Calculated properties

HfO2 in the tetragonal P42/nmc structure with Ca replacing 9.38% of the cations, charge-balanced by vacancies on 4.69% of the O sites, zero pressure, one Hf29Ca3O61 SQS
functional: r2SCAN+rVV10
remark: the tetragonal cell is distorted, and is tetragonal only on average; nearer to cubic than to tetragonal
mean net Bader charge of Ca: 1.60 e
mean net Bader charge of Hf: 2.73 e
mean net Bader charge of O: -1.37 e

monoclinic Hf0.5Zr0.5O2, space group P21/c, doped with calcium (3.12% of cation sites) and containing 1.56% compensating oxygen vacancies, εxx = εyy = +3% referred to the polar phase's (111) plane, this phase's own lowest-energy orientation, one SQS realization, Zr16Hf15CaO63
functional: r2SCAN+rVV10
mean net Bader charge of Ca: 1.57 e
mean net Bader charge of Hf: 2.72 e
mean net Bader charge of Zr: 2.68 e
mean net Bader charge of O: -1.35 e

tetragonal (P42/nmc) Hf0.5Zr0.5O2 with Ca on 6.25% of the cation sites and compensating vacancies on 3.12% of the O sites, stress-free, one quasi-random Hf15Zr15Ca2O62 cell
functional: r2SCAN+rVV10
remark: the tetragonal cell is distorted, and is tetragonal only on average
mean net Bader charge of Ca: 1.60 e
mean net Bader charge of Hf: 2.73 e
mean net Bader charge of Zr: 2.69 e
mean net Bader charge of O: -1.36 e